Computed values

Q: What does r2SCAN+rVV10 give for barium strontium magnesium selenide (BaSr$_2$MgSe$_4$) in Cmcm?
A: The average volume per atom is 30.4 A^3/atom.

Q: What does r2SCAN+rVV10 give for sodium yttrium neptunium telluride (Na$_3$Y$_3$NpTe$_8$) in R$\bar{3}$m?
A: The average electron effective mass is 3.70 m_0.

Task: estimate the r2SCAN+U result for α-VO(TeO$_3$).
Answer: K/G 1.50, longitudinal sound velocity 5.32 km s⁻¹, sound velocity v$_T$ (shear mode) 3.16 km s⁻¹, average speed of sound 3.50 km s⁻¹, T$_D$ 445 K and minimum lattice contribution to the thermal conductivity 1.2 W m-1 K-1

Task: estimate the r2SCAN+rVV10 result for Mo2 Nb1 S2 Se4 in R3m.
Answer: density of states at the Fermi level 0.27 per eV per atom